Computed values

transition-state theory on r2SCAN+rVV10 predicts that the reaction P=O + HCl → P(Cl)-OH of one molecule with one P=O bond in phosphosilicate glass with one P to eight Si (modelled as Si32P4O74) (at one 1.45 Å bond picked for a low transition state and for a low product, with the attacked P bonded to 4 O, and the double bond's O to 1 P) (remark: not checked against measurements; the glass is a bond-switching model; rough, as the saddle's unstable mode wasn't resolved; a higher saddle may lie on the way; no tunnelling or back reaction) has a log10 prefactor (s⁻¹, incl. ZPE term, 25 °C) of 11.9, a log10 of the reaction rate constant k in s⁻¹ at 400 °C, starting from the molecular precursor state beside the bond of 12.1, a log10 per-bond rate (s⁻¹, equilibrated with 1 bar of gas, 400 °C) of -2.6, a log10 prefactor (s⁻¹, incl. ZPE term, 400 °C) of 12.4, a log10 of the reaction rate constant k in s⁻¹ at 900 °C, starting from the molecular precursor state beside the bond of 12.4 and a log10 per-bond rate (s⁻¹, equilibrated with 1 bar of gas, 900 °C) of 0.6.
transition-state theory on r2SCAN+rVV10 predicts that the reaction Si-H + HBr → Si-Br + H2 of one molecule with one Si-H bond in hydrogenated a-Si containing 10 atomic percent hydrogen (represented by H₁₂Si₁₀₈) (one 1.5 Å Si–H bond chosen for a low-energy product, attacked Si bonded to 1 H and 3 Si, leaving H bonded to 1 Si) (remark: not checked against measurements; a learned potential made the glass; no tunnelling or back reaction) has a log10 prefactor (s⁻¹, incl. ZPE term, 25 °C) of 13.3, a log10 of the reaction rate constant k in s⁻¹ at 400 °C, starting from the molecular precursor state beside the bond of 8.1, a log10 prefactor (s⁻¹, incl. ZPE term, 400 °C) of 13.1, a log10 of the reaction rate constant k in s⁻¹ at 900 °C, starting from the molecular precursor state beside the bond of 10.2 and a log10 prefactor (s⁻¹, incl. ZPE term, 900 °C) of 13.1.
transition-state theory on r2SCAN+rVV10 gives the reaction Si-C + HCl → Si-Cl + H-C of one molecule with one Si-C bond in a-SiC:H (42 at.% H, Si₄₀C₄₄H₆₀) (one 1.88 Å Si–C bond picked for a low transition state, attacked Si bonded to 3 C and 1 Si, leaving C bonded to 2 H and 2 Si at 111°, 111° and 112° to the bond) (remark: not checked against measurements; the glass is a bond-switching model; no tunnelling or back reaction) a log10 prefactor (s⁻¹, incl. ZPE term, 25 °C) of 12.8, a log10 of the reaction rate constant k in s⁻¹ at 400 °C, starting from the molecular precursor state beside the bond of 5.0, a log10 per-bond rate (s⁻¹, equilibrated with 1 bar of gas, 400 °C) of 0.4, a log10 prefactor (s⁻¹, incl. ZPE term, 400 °C) of 12.6, a log10 of the reaction rate constant k in s⁻¹ at 900 °C, starting from the molecular precursor state beside the bond of 8.1 and a log10 per-bond rate (s⁻¹, equilibrated with 1 bar of gas, 900 °C) of 2.8.
transition-state theory on r2SCAN+rVV10 predicts that the reaction S-S + HCl → S-Cl + H-S of one molecule with one S-S bond in GeS₂ glass (at one 2.06 Å bond picked for a low product, with the attacked S bonded to 1 S and 1 Ge, and the leaving S to 1 S and 1 Ge at an angle of 114° to the bond) (remark: not checked against measurements; a learned potential made the glass; no tunnelling or back reaction) has a log10 prefactor (s⁻¹, incl. ZPE term, 25 °C) of 11.5, a log10 of the reaction rate constant k in s⁻¹ at 400 °C, starting from the molecular precursor state beside the bond of -3.9, a log10 per-bond rate (s⁻¹, equilibrated with 1 bar of gas, 400 °C) of -6.9, a log10 prefactor (s⁻¹, incl. ZPE term, 400 °C) of 11.6, a log10 of the reaction rate constant k in s⁻¹ at 900 °C, starting from the molecular precursor state beside the bond of 2.7 and a log10 per-bond rate (s⁻¹, equilibrated with 1 bar of gas, 900 °C) of -1.5.